tin-doped monoclinic HfO₂, S.G. P21/c, 6.25% cation-site doping, 3.12% of O sites vacant and uncompensated, zero stress, one Hf₃₀Sn₂O₆₂ special quasirandom structure (SQS) by HSE06 (remark: not checked against measurements) → average clamped static dielectric constant 18.0, average high-frequency dielectric constant ε∞ 4.44, lowest principal low-frequency permittivity at constant strain, electronic plus ionic 15.7, intermediate principal static κ at fixed strain 18.3, ε_max^S (static, largest principal value) 19.9
t-Hf₀.₅Zr₀.₅O₂:La (P42/nmc) with 6.25% La on the cation sublattice and 1.56% charge-compensating V_O on the O sublattice, polar-phase (001) in-plane lattice, ε∥ = -1%, this phase in its lowest-energy epitaxial orientation, single quasirandom Hf₁₅Zr₁₅La₂O₆₃ supercell by LDA (remark: the same calculation in r2SCAN+rVV10 missed its lab check) → average clamped static dielectric constant 46.6, ε⊥ at constant strain (4-fold axis in-plane) 57.2, lowest principal low-frequency permittivity at constant strain, electronic plus ionic 22.1, intermediate principal static κ at fixed strain 54.3, ε_max^S (static, largest principal value) 63.5
ZrO₂:Ge (6.25 cat%) in the monoclinic P21/c phase, polar-phase (001) in-plane lattice, ε∥ = -3%, this phase in its lowest-energy epitaxial orientation, single quasirandom Zr₃₀Ge₂O₆₄ supercell by r2SCAN+rVV10 (remark: not checked against measurements) → average clamped static dielectric constant 18.9, static permittivity normal to the film at fixed strain, with its long axis along the film's normal and its twofold axis in the film's plane 15.9, average high-frequency dielectric constant ε∞ 4.87, lowest principal low-frequency permittivity at constant strain, electronic plus ionic 15.7, intermediate principal static κ at fixed strain 19.9, ε_max^S (static, largest principal value) 21.1
t-HfO₂:Ca (P42/nmc) with 6.25% Ca on the cation sublattice and 3.12% charge-compensating V_O on the O sublattice, polar-phase (111) in-plane lattice, ε∥ = +2%, this phase in its lowest-energy epitaxial orientation, single quasirandom Hf₃₀Ca₂O₆₂ supercell by PBEsol (remark: the same calculation in r2SCAN+rVV10 missed its lab check; the tetragonal cell is distorted, and is tetragonal only on average; functionals disagree widely) → average clamped static dielectric constant 42.7, static permittivity normal to the film at fixed strain, with its fourfold axis at about 55° to the film's normal 24.3, lowest principal low-frequency permittivity at constant strain, electronic plus ionic 22.2, intermediate principal static κ at fixed strain 26.7, ε_max^S (static, largest principal value) 79.0
(Al, W) co-doped monoclinic ZrO₂ (P21/c) with 6.25% Al and 3.12% W on the cation sites, zero stress, one Zr₂₉Al₂WO₆₄ special quasirandom structure (SQS) by PBEsol → average clamped static dielectric constant 20.8, lowest principal low-frequency permittivity at constant strain, electronic plus ionic 17.2, intermediate principal static κ at fixed strain 21.6, ε_max^S (static, largest principal value) 23.8
Mg-doped rutile TiO₂ with 1 Mg replacing Ti and 1 O vacancy per 8 formula units, single-domain epitaxial (001) film at 0 K, biaxial strain of 0%, fixed cell, most stable of the arrangements tested, Cm phase, ideal rutile frame with a ≤ b by LDA (remark: the same calculation in r2SCAN+rVV10 missed its lab check; the cell is polar, so this may be a frozen ferroelectric's response; undoped rutile TiO2 comes out much too soft) → isotropic average of the static dielectric tensor 70.5, out-of-plane static κ 85.6, static dielectric constant along a 63.0, static κ along the b axis 63.0, static relative permittivity along the c axis 85.6
polar orthorhombic (Pca21) Hf₀.₅Zr₀.₅O₂ with Cr on 18.8% of the cation sites and compensating vacancies on 4.69% of the O sites, zero stress, one Hf₁₃Zr₁₃Cr₆O₆₁ special quasirandom structure (SQS) by HSE06 → average clamped static dielectric constant 22.6, static dielectric constant for E ∥ a (long axis), clamped cell 19.7, strain-clamped static dielectric constant εbb 22.3, ε33^S (static, polar axis c) 25.9
polar orthorhombic (Pca21) HfO₂ with Bi on 12.5% of the cation sites and compensating vacancies on 3.12% of the O sites, zero stress, one Hf₂₈Bi₄O₆₂ special quasirandom structure (SQS) by r²SCAN → average clamped static dielectric constant 24.7, static dielectric constant for E ∥ a (long axis), clamped cell 21.9, strain-clamped static dielectric constant εbb 25.6, ε33^S (static, polar axis c) 26.8
t-Hf₀.₅Zr₀.₅O₂:Mg (P42/nmc) with 6.25% Mg on the cation sublattice and 3.12% charge-compensating V_O on the O sublattice, zero stress, one Hf₁₅Zr₁₅Mg₂O₆₂ special quasirandom structure (SQS) by r2SCAN+rVV10 (remark: this method missed its lab check; the tetragonal cell is distorted, and is tetragonal only on average) → average clamped static dielectric constant 39.3, lowest principal low-frequency permittivity at constant strain, electronic plus ionic 20.3, intermediate principal static κ at fixed strain 36.5, ε_max^S (static, largest principal value) 61.2
perovskite BaTiO3, (001) film clamped to the lattice of SrVO3, space group P4mm, pseudocubic axes a ≤ b, single domain at 0 K and fixed strain by PBEsol (remark: the same calculation in r2SCAN+rVV10 missed its lab check; the cell is polar, so this may be a frozen ferroelectric's response) → isotropic average of the static dielectric tensor 38.4, out-of-plane static κ 17.9, static dielectric constant along a 48.7, static κ along the b axis 48.7, static relative permittivity along the c axis 17.9
Si-substituted anatase TiO₂ (1 Si on Ti sites per 8 formula units), (101) film at -2% biaxial strain, space group Cm, the ideal anatase cell's axes, single domain at 0 K and fixed strain by LDA (remark: the same calculation in r2SCAN+rVV10 missed its lab check) → isotropic average of the static dielectric tensor 30.4, out-of-plane static κ 39.2, static dielectric constant along a 39.1, static κ along the b axis 30.0, static relative permittivity along the c axis 22.1
Ca-doped monoclinic ZrO₂ (P21/c) with Ca on 9.38% of cation sites and charge-compensating vacancies on 4.69% of O sites, zero stress, one Zr₂₉Ca₃O₆₁ special quasirandom structure (SQS) by LDA → average clamped static dielectric constant 18.6, lowest principal low-frequency permittivity at constant strain, electronic plus ionic 16.3, intermediate principal static κ at fixed strain 19.1, ε_max^S (static, largest principal value) 20.4
Lu-doped monoclinic ZrO₂ (P21/c) with Lu on 6.25% of cation sites and charge-compensating vacancies on 1.56% of O sites, polar-phase (111) in-plane lattice, ε∥ = +2%, this phase in its lowest-energy epitaxial orientation, single quasirandom Zr₃₀Lu₂O₆₃ supercell by LDA (remark: not checked against measurements) → average clamped static dielectric constant 20.3, out-of-plane static permittivity at fixed strain, long axis about 55° and twofold axis about 55° from the film normal, with the normal inside the obtuse monoclinic angle 20.6, average high-frequency dielectric constant ε∞ 5.38, lowest principal low-frequency permittivity at constant strain, electronic plus ionic 17.6, intermediate principal static κ at fixed strain 21.1, ε_max^S (static, largest principal value) 22.3
polar orthorhombic (Pca2_1) ZrO₂, Ga on 3.12% of cation sites, Sc on 3.12% of cation sites, compensating O vacancies on 1.56% of O sites, zero stress, one Zr₃₀GaScO₆₃ special quasirandom structure (SQS) by r²SCAN → average clamped static dielectric constant 26.3, static dielectric constant for E ∥ a (long axis), clamped cell 21.9, strain-clamped static dielectric constant εbb 27.3, ε33^S (static, polar axis c) 29.9
TiO₂ (anatase, 16 f.u.) with Ti partially replaced by 1 Ca and 2 Ta, energetically most favorable arrangement found, stress-free cell (P1), referred to ideal anatase axes with a ≤ b, mechanically clamped single-domain response at 0 K by r2SCAN+rVV10 with PBEsol's Born charges and ε∞ (remark: this method missed its lab check; the cell is polar, so this may be a frozen ferroelectric's response) → isotropic average of the static dielectric tensor 49.3, static dielectric constant along a 59.4, static κ along the b axis 59.8, static relative permittivity along the c axis 28.7
tetragonal (P42/nmc) Hf0.5Zr0.5O2 with La on 6.25% of the cation sites, Al on 6.25% of the cation sites and compensating vacancies on 3.12% of the O sites, stress-free, one quasi-random Hf14Zr14La2Al2O62 cell by LDA (remark: the same calculation in r2SCAN+rVV10 missed its lab check; the tetragonal cell is distorted, and is tetragonal only on average) → average clamped static dielectric constant 28.4, lowest principal low-frequency permittivity at constant strain, electronic plus ionic 24.1, intermediate principal static κ at fixed strain 27.5, ε_max^S (static, largest principal value) 33.6
TiO₂ (anatase), (001) thin film, -1% in-plane biaxial strain, I41/amd, ideal anatase setting with a ≤ b, single domain, clamped cell, 0 K by LDA (remark: the same calculation in r2SCAN+rVV10 missed its lab check) → isotropic average of the static dielectric tensor 38.7, out-of-plane static κ 27.4, static dielectric constant along a 44.3, static κ along the b axis 44.3, static relative permittivity along the c axis 27.4
tetragonal (P42/nmc) ZrO2 with uncompensated vacancies on 1.56% of the O sites, clamped to the polar phase's (001) plane at +2% biaxial strain, in its own lowest orientation, Zr32O63 cell by r2SCAN+rVV10 (remark: this method missed its lab check; the tetragonal cell is distorted, and is tetragonal only on average) → average clamped static dielectric constant 18.6, ε⊥ at constant strain (4-fold axis in-plane) 20.4, lowest principal low-frequency permittivity at constant strain, electronic plus ionic 14.6, intermediate principal static κ at fixed strain 20.1, ε_max^S (static, largest principal value) 21.0
perovskite modification of CaHfO₃, (111) layer, +2% equibiaxial strain, P21/c monodomain, pc axes a ≤ b ≤ c, constant-strain conditions at 0 K by PBEsol (remark: not checked against measurements) → isotropic average of the static dielectric tensor 35.3, out-of-plane static κ 34.2, static dielectric constant along a 27.3, static κ along the b axis 27.3, static relative permittivity along the c axis 51.3
monoclinic (P21/c) Hf0.5Zr0.5O2 with Si on 6.25% of the cation sites, clamped to the polar phase's (111) plane at -2% biaxial strain, in its own lowest orientation, one quasi-random Hf15Zr15Si2O64 cell by PBEsol (remark: not checked against measurements; the monoclinic phase is strongly distorted) → average clamped static dielectric constant 22.5, low-frequency clamped dielectric constant normal to the film, long axis at about 55° and twofold axis at about 55° to the normal, normal within its acute angle 20.7, average high-frequency dielectric constant ε∞ 5.04, lowest principal low-frequency permittivity at constant strain, electronic plus ionic 16.6, intermediate principal static κ at fixed strain 22.1, ε_max^S (static, largest principal value) 28.8
(Al, Ta) co-doped monoclinic ZrO₂ (P21/c) with 12.5% Al and 12.5% Ta on the cation sites, zero stress, one Zr₂₄Al₄Ta₄O₆₄ special quasirandom structure (SQS) by r²SCAN → average clamped static dielectric constant 21.0, lowest principal low-frequency permittivity at constant strain, electronic plus ionic 17.7, intermediate principal static κ at fixed strain 21.6, ε_max^S (static, largest principal value) 23.9
t-ZrO₂:Ag (P42/nmc) with 6.25% Ag on the cation sublattice and 4.69% charge-compensating V_O on the O sublattice, zero stress, one Zr₃₀Ag₂O₆₁ special quasirandom structure (SQS) by r²SCAN (remark: the same calculation in r2SCAN+rVV10 missed its lab check; the tetragonal cell is distorted, and is tetragonal only on average; functionals disagree widely) → average clamped static dielectric constant 32.5, lowest principal low-frequency permittivity at constant strain, electronic plus ionic 26.3, intermediate principal static κ at fixed strain 34.4, ε_max^S (static, largest principal value) 36.7
tetragonal (P42/nmc) Hf0.5Zr0.5O2 with La on 6.25% of the cation sites, Ge on 3.12% of the cation sites and compensating vacancies on 1.56% of the O sites, stress-free, one quasi-random Zr15Hf14La2GeO63 cell by PBEsol (remark: the same calculation in r2SCAN+rVV10 missed its lab check) → average clamped static dielectric constant 40.7, lowest principal low-frequency permittivity at constant strain, electronic plus ionic 23.6, intermediate principal static κ at fixed strain 45.7, ε_max^S (static, largest principal value) 52.8
Hf-substituted anatase TiO₂ (1 Hf on Ti sites per 8 formula units), (101) film at -2% biaxial strain, space group Cm, the ideal anatase cell's axes, single domain at 0 K and fixed strain by r2SCAN+rVV10 with PBEsol's Born charges and ε∞ (remark: this method missed its lab check) → isotropic average of the static dielectric tensor 43.1, out-of-plane static κ 64.4, static dielectric constant along a 62.2, static κ along the b axis 42.4, static relative permittivity along the c axis 24.7